Ga3Cu12Ge in P4/mmm, no. 123
functional: r²SCAN
CIE 1976 lightness: 88
a* value: -2
CIE 1976 b* coordinate: 12
chroma in the CIE L*a*b* colour space: 12